Task: estimate the HSE06 on r²SCAN geometries result for an O atom (bonded to 3 Ga at 1.83 to 1.91 Å) in amorphous Ga2O3 (quenched, defect-free, sample ID 8) (remark: such values missed their lab check; a learned potential made the glass).
Answer: C_Q(¹⁷O) 5.96 MHz

Task: estimate the r²SCAN result for an O atom (neighbours Zn at 1.95 Å (which has 5 O), In at 2.08 Å (5 O), In at 2.10 Å (5 O); 2.4 Å from the defect) at interstitial H (charge -1; as H on metal; nearest metals In at 1.9 Å, In at 2.5 Å, In at 2.5 Å, Zn at 2.5 Å and Ga at 2.7 Å) in amorphous In-Ga-Zn oxide (In:Ga:Zn = 2:1:3) (remark: such values missed their lab check; a learned potential made the glass; usually not the lowest form at this charge).
Answer: C_Q(¹⁷O) 2.84 MHz and electric-field-gradient (EFG) asymmetry η 0.74

Task: estimate the HSE06 on r²SCAN geometries result for an O atom (bonded to 3 In and 1 Zn; 3.56 Å from the defect) at interstitial H (charge -1; as a hydroxyl; nearest metals In at 2.5 Å, Zn at 2.6 Å, In at 2.7 Å, In at 2.7 Å and Zn at 2.8 Å) in amorphous In-Ga-Zn oxide (In:Ga:Zn = 1:2:1) (remark: such values missed their lab check; a learned potential made the glass; it may ionize in a larger cell; metals trap two of the electrons, and in HSE06 such forms are almost never as stable as charge +1; includes a lasting rearrangement of the glass).
Answer: C_Q(¹⁷O) 3.69 MHz

Q: What does HSE06 on r²SCAN geometries give for an O atom (bonded to 3 In; to 2 In and 1 Zn without the defect; 2.13 Å from the defect) at interstitial H (charge -1; as H on metal; nearest metals Zn at 1.6 Å, In at 1.9 Å, In at 3.0 Å, In at 3.4 Å and In at 3.5 Å) in a-InGaZnO (In:Ga:Zn = 3:1:1) (remark: such values missed their lab check; a learned potential made the glass; usually not the lowest form at this charge)?
A: The C_Q(¹⁷O) is 4.24 MHz.

Task: estimate the r²SCAN result for an O atom (bonded to 3 Ga; 3.82 Å from the defect) at an O vacancy (charge 0; the missing O was bonded to 3 Ga; nearest metals Ga at 1.5 Å, In at 2.2 Å, Ga at 2.8 Å, Ga at 2.9 Å and Ga at 3.4 Å) in amorphous InGaO_x (In/Ga = 1/2) (remark: such values missed their lab check; a learned potential made the glass).
Answer: C_Q(¹⁷O) 5.87 MHz and electric-field-gradient (EFG) asymmetry η 0.47

Q: What does HSE06 on r²SCAN geometries give for an O atom (bonded to 1 Ga and 2 Zn; 2.94 Å from the defect) at an O vacancy holding two H (charge 0; as two H on metals; the missing O was bonded to 1 Ga and 3 Zn; nearest metals Ga at 1.8 Å, Zn at 2.0 Å, Zn at 2.7 Å, Zn at 2.8 Å and Zn at 3.1 Å) in amorphous Ga-Zn oxide (Ga:Zn = 1:5) (remark: such values missed their lab check; a learned potential made the glass)?
A: The C_Q(¹⁷O) is 5.64 MHz.

Task: estimate the r²SCAN result for an O atom (bonded to 2 Ga and 1 Zn at 1.82 to 2.06 Å) in amorphous GaZnO_x (Ga/Zn = 1/1) (quenched, defect-free, sample ID 3) (remark: such values missed their lab check; a learned potential made the glass).
Answer: C_Q(¹⁷O) 5.37 MHz and electric-field-gradient (EFG) asymmetry η 0.50

Task: estimate the r²SCAN result for an O atom (bonded to 3 In and 1 Zn; 2.85 Å from the defect) at an O vacancy with one H 2.3 Å away (charge -1; as H on metal; the missing O was bonded to 1 In and 2 Zn; the metals nearest to the vacant site are Zn at 1.5 Å, Zn at 1.6 Å, In at 1.8 Å, In at 3.0 Å and In at 3.7 Å) in amorphous InZnO_x (In/Zn = 5/1) (remark: such values missed their lab check; a learned potential made the glass; it may ionize in a larger cell; metals trap two of the electrons, and in HSE06 such forms are almost never as stable as charge +1).
Answer: C_Q(¹⁷O) 1.66 MHz and electric-field-gradient (EFG) asymmetry η 0.87